monoclinic Ti₂Sn₃SSe₉ [Cm], nanosheet, 2-layer-thick film by SG4 -> work function φ 5.7 eV
(110)-oriented tetragonal MoPd₈ surface [I4/mmm], 5.8 Å thin film by r²SCAN -> average nearest-neighbor distance 2.680 Å, extent of the slab's atomic coordinates along the surface normal 3.803 Å, shortest interatomic distance d_min 2.673 Å
(010)-oriented monoclinic La₃Ag₂Ga₄ surface [C2/m], 9.2 Å thin film by r²SCAN -> N(E) within ~0.2 eV of E_F 0.697 states/eV per atom
(112̄0)-oriented rhombohedral SrHfP₂ surface [R3m], 7.6 Å thin film by HISS (remark: doubtful: it includes the strain energy of another functional's geometry) -> surface energy 1.0 J m-2
monoclinic Mg₃In₂SnO₈ [Cm], V_Mg[0] center (site 1 of 3), 28-atom supercell by HSE06 -> calculated largest eigenvalue gap in the neighborhood of the Fermi level 1.859 eV, calculated occupied-unoccupied gap 1.859 eV, total magnetic moment per cell 2 Bohr magnetons, highest spin moment of any atom 0.832 Bohr magnetons
hexagonal TiVInC [P6₃mc], Tiᵢ[0] center, 32-atom supercell by r2SCAN+D3(BJ)-ATM (remark: doubtful: a missing or small moment may come from starting with too little spin, or none) -> N(E) within ~0.4 eV of E_F 0.551 states/eV per atom
tetragonal PdIn₆ [P4/mmm], Pd_In[0] center (site 3 of 3), 28-atom simulation cell, Pd-rich chemical potentials by r²SCAN -> E_f -0.8 eV
(100)-oriented tetragonal Cd₂HgSSe₂ surface [I4̄m2], 4.3 Å thin film by PBEsol+D3 -> calculated bandgap energy 1.8 eV